| crystal | space group | case | theory | remark | result |
|---|---|---|---|---|---|
| MgTiCu4 | F-43m | - | LDA | - | density of states within about 0.2 eV of the Fermi energy 0.588 states/eV per atom |
| SnSTe | C2/m | +1.6% biaxial (100) strain at constant perpendicular cell length | rev-vdW-DF2 | - | density of states within about 0.2 eV of the Fermi energy 0.299 states/eV per atom; E(ε) − E(0) 4.652 meV atom⁻¹; mean in-plane stress (negative in compression) 1.499 GPa |
| PtSeTe | P3m1 | - | optB88-vdW | - | density of states within about 0.2 eV of the Fermi energy 0.345 states/eV per atom; mean Fermi velocity ⟨vF⟩ 4.801 10⁵ m/s |
| Ag4Zn2InGa | Cmmm | uniaxially strained by +1.5% along [001] | r²SCAN | - | density of states within about 0.2 eV of the Fermi energy 0.272 states/eV per atom; E(ε) − E(0) 0.583 meV atom⁻¹; uniaxial normal stress (compression negative) 0.726 GPa |
| Au2GeSSe2 | Imm2 | - | r²SCAN+SOC | - | density of states within about 0.2 eV of the Fermi energy 0.373 states/eV per atom |
| ZrSe | P4/nmm | - | GGA-PBEsol | - | density of states within about 0.2 eV of the Fermi energy 0.661 states/eV per atom; mean Fermi velocity ⟨vF⟩ 3.360 10⁵ m/s |
| TaW4 | R-3m | +1% biaxial strain in the (11-20) plane | GGA-PBEsol | - | density of states within about 0.2 eV of the Fermi energy 0.387 states/eV per atom; E(ε) − E(0) 4.580 meV atom⁻¹; mean in-plane stress (negative in compression) 4.589 GPa |
| CdCu4O5 | I-4m2 | - | r²SCAN | - | density of states within about 0.2 eV of the Fermi energy 0.989 states/eV per atom |
| Ag2Au | I4/mmm | - | rSCAN | - | density of states within about 0.2 eV of the Fermi energy 0.271 states/eV per atom; mean Fermi velocity ⟨vF⟩ 12.17 10⁵ m/s |
| TaMoGe2Si2 | Amm2 | - | HSE | - | density of states within about 0.2 eV of the Fermi energy 0.228 states/eV per atom |
| ScPdCoGa | F-43m | - | PBEsol+SOC | not the ground state | density of states within about 0.2 eV of the Fermi energy 0.552 states/eV per atom; largest local magnetic moment (spin contribution) 0.830 μ_B; magnitude of the largest atomic orbital magnetic moment 0.048 μ_B |
| Cd3GeN | Pm-3m | lattice fixed to that of Mg3GeN | HSE | - | density of states within about 0.2 eV of the Fermi energy 0.299 states/eV per atom |
| TiMoN2 | I41/amd | - | r²SCAN | - | density of states within about 0.2 eV of the Fermi energy 0.586 states/eV per atom |
| Co3In2Ge | Cmmm | - | r²SCAN | - | density of states within about 0.2 eV of the Fermi energy 0.664 states/eV per atom |
| RbNiH | Cmcm | - | r²SCAN | doubtful: the cells may be in different spin or electronic states, so their differences needn't come from the stated change | density of states within about 0.2 eV of the Fermi energy 0.244 states/eV per atom |
| HfNb3CN3 | P3m1 | - | GGA-PBEsol | - | density of states within about 0.2 eV of the Fermi energy 0.401 states/eV per atom; arithmetic mean of the Voigt and Reuss shear moduli 171.0 GPa; VRH-averaged elastic modulus E 434.4 GPa; elastic stiffness constant C11 565.7 GPa; elastic stiffness constant C12 188.1 GPa; elastic stiffness constant C13 180.5 GPa |
| ZrNiCdAl | P-6m2 | - | LDA | - | density of states within about 0.2 eV of the Fermi energy 0.452 states/eV per atom |
| FeCo2Sn4 | I4/mmm | - | WC | - | density of states within about 0.2 eV of the Fermi energy 0.689 states/eV per atom; spin polarization around the Fermi energy -15.11 %; largest local magnetic moment (spin contribution) 1.503 μ_B |
| SrMgPd2Zn2 | P-3m1 | - | GGA-PBEsol | - | density of states within about 0.2 eV of the Fermi energy 0.411 states/eV per atom |
| BaPtSn3 | I4mm | - | HSE | - | density of states within about 0.2 eV of the Fermi energy 0.284 states/eV per atom |
| SnSeTe | P-3m1 | under biaxial strain of -3% in the (0001) plane | LDA | - | density of states within about 0.2 eV of the Fermi energy 0.473 states/eV per atom; mean in-plane stress (negative in compression) -0.273 GPa |
| PdMnO2 | R-3m | lattice fixed to that of PdCoO2 | PBEsol+SOC | - | density of states within about 0.2 eV of the Fermi energy 0.480 states/eV per atom; largest local magnetic moment (spin contribution) 2.097 μ_B; magnitude of the largest atomic orbital magnetic moment 0.005 μ_B |
| AlB2-type hafnium diboride | P6/mmm | uniaxially strained by +2% along [1-100] | r²SCAN | - | density of states within about 0.2 eV of the Fermi energy 0.094 states/eV per atom; E(ε) − E(0) 6.943 meV atom⁻¹; uniaxial normal stress (compression negative) 11.02 GPa |
| TaAu2 | P63/mmc | - | HISS+SOC | - | density of states within about 0.2 eV of the Fermi energy 0.443 states/eV per atom |
| Ni3Si (trinickel silicide) | I4/mmm | - | r²SCAN | - | density of states within about 0.2 eV of the Fermi energy 0.595 states/eV per atom; mean Fermi velocity ⟨vF⟩ 3.868 10⁵ m/s; polarization-averaged intraband plasma energy 5.372 eV; ωp (basal plane) 4.424 eV; unscreened plasma frequency along c 6.886 eV; direction-averaged resistivity scaling figure of merit (ρ0λ) 8.524 10⁻¹⁶ Ω m² |
| Nb2W3Cr4 | P-3m1 | - | r²SCAN | doubtful | density of states within about 0.2 eV of the Fermi energy 0.384 states/eV per atom |
| TiCu2Si | P4/mmm | - | GGA-PBEsol | - | density of states within about 0.2 eV of the Fermi energy 0.604 states/eV per atom; mean Fermi velocity ⟨vF⟩ 3.661 10⁵ m/s; arithmetic mean of the Voigt and Reuss shear moduli 74.03 GPa; VRH-averaged elastic modulus E 192.2 GPa; elastic stiffness constant C11 235.5 GPa; elastic stiffness constant C12 142.5 GPa |
| ScPdSi | P-62m | - | LDA | - | density of states within about 0.2 eV of the Fermi energy 0.576 states/eV per atom |
| VPSe | Immm | lattice fixed to that of NbPSe | BEEF-vdW | - | density of states within about 0.2 eV of the Fermi energy 0.932 states/eV per atom; spin polarization around the Fermi energy 22.44 %; largest local magnetic moment (spin contribution) 0.262 μ_B |
| Zr2MoAu | Fm-3m | - | HISS | - | density of states within about 0.2 eV of the Fermi energy 0.714 states/eV per atom; mean Fermi velocity ⟨vF⟩ 4.091 10⁵ m/s |
| Sc2WB6 | P6/mmm | - | OFR2 | - | density of states within about 0.2 eV of the Fermi energy 0.119 states/eV per atom |
| SrLaCu2P2 | P-3m1 | - | vdW-DF2 | - | density of states within about 0.2 eV of the Fermi energy 0.346 states/eV per atom |